Computed values

Formula & Case & Functional & Remark & Total electron-impact ionization cross section at 200 eV [Å²] & Total electron-impact ionization cross section at 500 eV [Å²] & Total electron-impact ionization cross section at 1000 eV [Å²] \\
\hline
gaseous CF3CF2CH3 & name: 1,1,1,2,2-pentafluoropropane & binary-encounter-Bethe (BEB) theory on G0W0 levels//ωB97X-D3(BJ) & not checked against measurements & 10.3 & 6.80 & 4.32 \\
gaseous TaF5(NH3) & name: amminepentafluorotantalum & binary-encounter-Bethe (BEB) theory on G0W0 levels//ωB97X-D3(BJ) & not checked against measurements & 11.4 & 7.50 & 4.76 \\
gaseous [LiF]2 & name: lithium fluoride dimer & binary-encounter-Bethe (BEB) theory on G0W0 levels//ωB97X-D3(BJ) & not checked against measurements & 4.83 & 3.12 & 1.97 \\
gaseous CF3OH & name: trifluoromethanol & binary-encounter-Bethe (BEB) theory on G0W0 levels//ωB97X-D3(BJ) & not checked against measurements & 6.23 & 4.16 & 2.66 \\